Simulation summary

When adsorbed CHOH on the iridium (211) surface already bearing 1.6 methylcyclopentadienyl groups per square nanometer (1.82 nm² cell) is calculated with r²SCAN+rVV10//rev-vdW-DF2 (remark: the same calculation in rev-vdW-DF2 missed its lab check on clean surfaces), the reaction energy to form it from the gases CH<sub>4</sub>, H<sub>2</sub>O and H<sub>2</sub> is 0.45 eV.
When the reaction Si-H* + Ta(OEt)5 → Si-Ta(OEt)4* + EtOH (ligand exchange on a hydrogen-ended surface) on 2×1-reconstructed Si(100) surface with each dimer atom capped by a single hydrogen atom (1.18 nm² cell) is calculated with r²SCAN+rVV10 (remark: crowded by its periodic images), the out-of-plane dipole moment change per cell from the starting surface to the transition state (outward positive) is 0.76 e Å, the net charge on the reacting Si atom from Hirshfeld population analysis of the transition state is -0.05 e, the net charge on the reacting H atom from Hirshfeld population analysis of the transition state is 0.02 e, the net charge on the reacting Ta atom from Hirshfeld population analysis of the transition state is 1.03 e and the net charge on the reacting O atom from Hirshfeld population analysis of the transition state is -0.21 e.
We ran r²SCAN-D4/SMD//B3LYP-D4 on aqueous scission of the Si-Si bond in Si(OH)<sub>2</sub>-Si by water, assisted by H<sub>3</sub>PO<sub>4</sub>, on the edge of a 10-atom silicon cage terminated with H, a cluster model of Si (100) (3 further explicit waters, etchant at 1 mol/L, associative path) (remark: this method missed its lab check) and found that its G(product complex) − G(separated reactants) at 25 °C is -65.0 kJ/mol.
When beryllium-doped AlSb (F-43m) with a dopant concentration of 5.4×10²⁰ atoms/cm³ (3.12% of the aluminum replaced) (periodic array of neutral dopants, at the undoped r2SCAN+rVV10 lattice, no spin-orbit coupling) is calculated with DFT (r2SCAN) (remark: not checked against measurements), the impurity scattering potential for holes (rms matrix element times cell volume) at q = 0.51 Å⁻¹ and 0.21 eV from the valence band edge is 31 eV Å³.
When a P vacancy with added F near the interface of Al<sub>2</sub>O<sub>3</sub> on In-terminated InP(001) (2.0 Å into the InP from interface 1, the upper cation-terminated (001) face of InP against Al2O3) is calculated with hybrid DFT (HSE06) (remark: one site in one model; shallow levels aren't counted; includes a wider rearrangement of the stack; its depth differs with its charge), the most stable defect charge state with the Fermi energy at the valence-band maximum of InP is 2 e and the lowest-energy charge state with the Fermi level at the InP CBM is 0.00 e.
When the N<sub>i</sub>–N<sub>i</sub> pair in aluminium nitride (charge +1, spin 1/2, about C1 symmetry, nucleus: Al with 4 N at 1.87 to 1.88 Å, 2.76 Å from the atom with the most spin) is calculated with r²SCAN on HSE06 geometries, the ²⁷Al C<sub>Q</sub> is 4.75 MHz and the Voronoi spin population of the atom is 0.011 electrons.
We ran DFT (r2SCAN) on an O vacancy near the interface of Hf<sub>0.5</sub>Zr<sub>0.5</sub>O<sub>2</sub>/SiO<sub>2</sub> on Si(001) (1.7 Å into the amorphous Hf0.5Zr0.5O2 from interface 2, the first interface of SiO2 with Hf0.5Zr0.5O2, at a site bonded to 3 Hf, Fermi level at the VBM of Si, against O2 molecules) (remark: one site in one model; not converged with the cell's size; a lower structure may be missing; not checked against measurements) and found that its formation energy of the defect with charge q = +2 is 5.25 eV.
When the O atom (of those within 4 Å) whose 1s level changes most at an O vacancy holding one H (charge -1; with two electrons trapped on metals) in amorphous InGaZnO4 (cooled at 3 K/ps) is calculated with LAK ΔSCF on r²SCAN geometries (remark: not checked against measurements; a learned potential made the glass; some sites may ionize in a larger cell; some sites include a lasting rearrangement of the glass; most sites are probably less stable than at charge +1), the 1σ spread of the O 1s core-level binding-energy shift over 29 sites is 0.38 eV.